compound; symmetry; method; remark; electron effective mass [m₀]
HfPt2S3Se3; P3m1; vdW-DF; doubtful; 0.47
ScSeF; Cmcm; optB86b-vdW; -; 2.85
Rb2SeCl4IBr; I4mm; r2SCAN meta-GGA; -; 0.46
CsAlC2S5O; P1; DFT (PBEsol); doubtful; 1.05